* Sc11Pd4Al9 intermetallic (Cmmm): r2SCAN 3d-projected local density of states at the Fermi level per eV per scandium atom 0.66, 4d-projected local density of states at the Fermi level per eV per palladium atom 0.10, 3p-projected local density of states at the Fermi level per eV per aluminum atom 0.23
* La3Mg2Sn4 intermetallic (C2/m): r2SCAN 5d-projected local density of states at the Fermi level per eV per lanthanum atom 0.81, 4f-projected local density of states at the Fermi level per eV per lanthanum atom 0.060, 5s-projected local density of states at the Fermi level per eV per tin atom 0.018, 5p-projected local density of states at the Fermi level per eV per tin atom 0.20
* La2Pd2In3 intermetallic (C2/m): r2SCAN 5d-projected local density of states at the Fermi level per eV per lanthanum atom 1.02, 4f-projected local density of states at the Fermi level per eV per lanthanum atom 0.099, 4d-projected local density of states at the Fermi level per eV per palladium atom 0.17, 5s-projected local density of states at the Fermi level per eV per indium atom 0.056, 5p-projected local density of states at the Fermi level per eV per indium atom 0.44
* strontium niobium vanadium oxide (Sr4Nb3VO12) (Im-3m): r2SCAN+U 4d-projected local density of states at the Fermi level per eV per strontium atom 0.024, 4d-projected local density of states at the Fermi level per eV per niobium atom 0.69, 3d-projected local density of states at the Fermi level per eV per vanadium atom 0.10, 2p-projected local density of states at the Fermi level per eV per oxygen atom 0.036
* Ta6Al7 intermetallic (R-3m): r2SCAN 5d-projected local density of states at the Fermi level per eV per tantalum atom 1.05, 3p-projected local density of states at the Fermi level per eV per aluminum atom 0.16
* DyPt4In intermetallic (F-43m): r2SCAN 5d-projected local density of states at the Fermi level per eV per dysprosium atom 0.32, 5d-projected local density of states at the Fermi level per eV per platinum atom 0.46, 5s-projected local density of states at the Fermi level per eV per indium atom 0.057, 5p-projected local density of states at the Fermi level per eV per indium atom 0.62
* Sc2Mg3Ag3 intermetallic (R3m): r2SCAN 3d-projected local density of states at the Fermi level per eV per scandium atom 1.67, 4d-projected local density of states at the Fermi level per eV per silver atom 0.063
* La2PdCuAs2O2 (P-4m2): r2SCAN 2p-projected local density of states at the Fermi level per eV per oxygen atom 0.046
* Y4Se3S (Cmmm): r2SCAN 4d-projected local density of states at the Fermi level per eV per yttrium atom 0.63, 4p-projected local density of states at the Fermi level per eV per selenium atom 0.064, 3p-projected local density of states at the Fermi level per eV per sulfur atom 0.040
* BaCu6Te6S (P2): r2SCAN 5d-projected local density of states at the Fermi level per eV per barium atom 0.003, 3d-projected local density of states at the Fermi level per eV per copper atom 0.021, 5s-projected local density of states at the Fermi level per eV per tellurium atom 0.002, 5p-projected local density of states at the Fermi level per eV per tellurium atom 0.039, 3p-projected local density of states at the Fermi level per eV per sulfur atom 0.055
* BaFeSn3 intermetallic (I4mm): r2SCAN 5d-projected local density of states at the Fermi level per eV per barium atom 0.16, 3d-projected local density of states at the Fermi level per eV per iron atom 0.68, 5s-projected local density of states at the Fermi level per eV per tin atom 0.037, 5p-projected local density of states at the Fermi level per eV per tin atom 0.19
* TiCrNi6 intermetallic (P-6m2): r2SCAN 3d-projected local density of states at the Fermi level per eV per titanium atom 0.17, 3d-projected local density of states at the Fermi level per eV per chromium atom 2.09, 3d-projected local density of states at the Fermi level per eV per nickel atom 0.79
* Sc5Ni2RhIn2 intermetallic (P4/mbm): r2SCAN 3d-projected local density of states at the Fermi level per eV per scandium atom 0.71, 3d-projected local density of states at the Fermi level per eV per nickel atom 0.21, 4d-projected local density of states at the Fermi level per eV per rhodium atom 0.50, 5s-projected local density of states at the Fermi level per eV per indium atom 0.046, 5p-projected local density of states at the Fermi level per eV per indium atom 0.28
* WNi9Ga2 intermetallic (P4/mmm): r2SCAN 5d-projected local density of states at the Fermi level per eV per tungsten atom 0.28, 3d-projected local density of states at the Fermi level per eV per nickel atom 0.25, 4s-projected local density of states at the Fermi level per eV per gallium atom 0.025, 4p-projected local density of states at the Fermi level per eV per gallium atom 0.15
* Ti8CrGa2 intermetallic (Immm): r2SCAN 3d-projected local density of states at the Fermi level per eV per titanium atom 0.80, 3d-projected local density of states at the Fermi level per eV per chromium atom 0.55, 4s-projected local density of states at the Fermi level per eV per gallium atom 0.010, 4p-projected local density of states at the Fermi level per eV per gallium atom 0.19
* Y2Co2Ni15 intermetallic (R-3m): r2SCAN 4d-projected local density of states at the Fermi level per eV per yttrium atom 0.29, 3d-projected local density of states at the Fermi level per eV per cobalt atom 1.26, 3d-projected local density of states at the Fermi level per eV per nickel atom 0.93
* ZrAu4Zn3 intermetallic (R-3m): r2SCAN 4d-projected local density of states at the Fermi level per eV per zirconium atom 1.42, 5d-projected local density of states at the Fermi level per eV per gold atom 0.090, 3d-projected local density of states at the Fermi level per eV per zinc atom 0.007
* Hf4FeRh3 intermetallic (P4/mmm): r2SCAN 5d-projected local density of states at the Fermi level per eV per hafnium atom 0.52, 3d-projected local density of states at the Fermi level per eV per iron atom 0.34, 4d-projected local density of states at the Fermi level per eV per rhodium atom 0.53
* Ag6Zn3In intermetallic (P21/m): r2SCAN 4d-projected local density of states at the Fermi level per eV per silver atom 0.039, 3d-projected local density of states at the Fermi level per eV per zinc atom 0.005, 5s-projected local density of states at the Fermi level per eV per indium atom 0.11, 5p-projected local density of states at the Fermi level per eV per indium atom 0.43
* In8GaBi2 (Immm): r2SCAN 5s-projected local density of states at the Fermi level per eV per indium atom 0.12, 5p-projected local density of states at the Fermi level per eV per indium atom 0.28, 4s-projected local density of states at the Fermi level per eV per gallium atom 0.083, 4p-projected local density of states at the Fermi level per eV per gallium atom 0.40, 6s-projected local density of states at the Fermi level per eV per bismuth atom 0.046, 6p-projected local density of states at the Fermi level per eV per bismuth atom 0.41
* Ba5Al5P (P-6m2): r2SCAN 5d-projected local density of states at the Fermi level per eV per barium atom 0.27, 3p-projected local density of states at the Fermi level per eV per aluminum atom 0.13, 3p-projected local density of states at the Fermi level per eV per phosphorus atom 0.032
* nickel copper phosphide (NiCuP) (F-43m): r2SCAN 3d-projected local density of states at the Fermi level per eV per nickel atom 0.78, 3d-projected local density of states at the Fermi level per eV per copper atom 0.18, 3p-projected local density of states at the Fermi level per eV per phosphorus atom 0.49
* hafnium titanium antimonide (Hf6TiSb2) (P-62m): r2SCAN 5d-projected local density of states at the Fermi level per eV per hafnium atom 0.37, 3d-projected local density of states at the Fermi level per eV per titanium atom 0.51, 5s-projected local density of states at the Fermi level per eV per antimony atom 0.004, 5p-projected local density of states at the Fermi level per eV per antimony atom 0.039
* Sc3TeS (P21/m): r2SCAN 3d-projected local density of states at the Fermi level per eV per scandium atom 0.95, 5s-projected local density of states at the Fermi level per eV per tellurium atom 0.004, 5p-projected local density of states at the Fermi level per eV per tellurium atom 0.039, 3p-projected local density of states at the Fermi level per eV per sulfur atom 0.036
* Ca8Ir2Ag intermetallic (Cm): r2SCAN 3d-projected local density of states at the Fermi level per eV per calcium atom 0.37, 5d-projected local density of states at the Fermi level per eV per iridium atom 0.19, 4d-projected local density of states at the Fermi level per eV per silver atom 0.022
* Y3Fe8Co intermetallic (R-3m): r2SCAN 4d-projected local density of states at the Fermi level per eV per yttrium atom 0.32, 3d-projected local density of states at the Fermi level per eV per iron atom 0.40, 3d-projected local density of states at the Fermi level per eV per cobalt atom 0.18
* strontium nickel arsenide (SrNi4As2) (R-3m): r2SCAN 4d-projected local density of states at the Fermi level per eV per strontium atom 0.23, 3d-projected local density of states at the Fermi level per eV per nickel atom 0.74, 4s-projected local density of states at the Fermi level per eV per arsenic atom 0.022, 4p-projected local density of states at the Fermi level per eV per arsenic atom 0.32
* Mn3Pd4Pt intermetallic (Cmmm): r2SCAN 3d-projected local density of states at the Fermi level per eV per manganese atom 0.19, 4d-projected local density of states at the Fermi level per eV per palladium atom 0.23, 5d-projected local density of states at the Fermi level per eV per platinum atom 0.52
* La8Ir3Pt2 intermetallic (P-1): r2SCAN 5d-projected local density of states at the Fermi level per eV per lanthanum atom 0.84, 4f-projected local density of states at the Fermi level per eV per lanthanum atom 0.078, 5d-projected local density of states at the Fermi level per eV per iridium atom 0.15, 5d-projected local density of states at the Fermi level per eV per platinum atom 0.098
* PtZn6Ga12 intermetallic (R-3): r2SCAN 5d-projected local density of states at the Fermi level per eV per platinum atom 0.22, 3d-projected local density of states at the Fermi level per eV per zinc atom 0.015, 4s-projected local density of states at the Fermi level per eV per gallium atom 0.090, 4p-projected local density of states at the Fermi level per eV per gallium atom 0.33
* Mg2In8Bi intermetallic (P4/mmm): r2SCAN 5s-projected local density of states at the Fermi level per eV per indium atom 0.14, 5p-projected local density of states at the Fermi level per eV per indium atom 0.30, 6s-projected local density of states at the Fermi level per eV per bismuth atom 0.051, 6p-projected local density of states at the Fermi level per eV per bismuth atom 0.49
* SrMg2ZnIn intermetallic (I4mm): r2SCAN 4d-projected local density of states at the Fermi level per eV per strontium atom 0.80, 3d-projected local density of states at the Fermi level per eV per zinc atom 0.007, 5s-projected local density of states at the Fermi level per eV per indium atom 0.038, 5p-projected local density of states at the Fermi level per eV per indium atom 1.16